First-principles data

| Formula | Symmetry | System | Method | Remark | Isotropic HFCC for lanthanum-139 [MHz] | Anisotropic ¹³⁹La hyperfine coupling constant b (A∥ = a + 2b) [MHz] |
|---|---|---|---|---|---|---|
| hexagonal La2O3 | P-3m1 | Ni on La's site, charge -2, spin 1/2, about C1 symmetry, nucleus: La with 7 O at 2.37 to 2.74 Å and 1 Ni at 3.00 Å, 3.0 Å from the atom with the most spin | DD-PBE0 on HSE06 geometries | hardly checked against measurements for such a metal; the isotropic part lacks core polarization | -5.97 | -0.68 |